First-principles data

a free-standing (-101) slab of monoclinic (P21/c) ZrO2 with 8 cation layers (with 1 H2O taken up on each face per 35 Å² cell) was studied in one-shot HSE06 on r2SCAN+rVV10 orbitals and geometries (remark: not checked against measurements; sensitive to the arrangement of H; the k-mesh can miss a band edge), where its χ (bulk CBM, two-surface average) equals 2.41 eV. a slab model of the tetragonal Hf0.5Zr0.5O2 (101) surface (P42/nmc, free-standing, 5 cation layers) (indexed on a 3.6 × 3.6 × 5.2 Å cell, Hf and Zr in alternate planes, with 1 HCl taken up on each face per 45 Å² cell) was studied in one-shot HSE06 on r2SCAN+rVV10 orbitals and geometries (remark: not checked against measurements; sensitive to the arrangement of H; the k-mesh can miss a band edge), where its χ (bulk CBM, two-surface average) equals 2.81 eV. a slab model of the tetragonal HfO2 (110) surface (P42/nmc, free-standing, 6 cation layers) (indexed on a 3.6 × 3.6 × 5.2 Å cell, bare, held to its symmetry) was studied in r2SCAN+rVV10 (remark: not checked against measurements; keeps its phase only while its symmetry is held; the k-mesh can miss a band edge), where its χ (bulk CBM, two-surface average) equals 3.13 eV.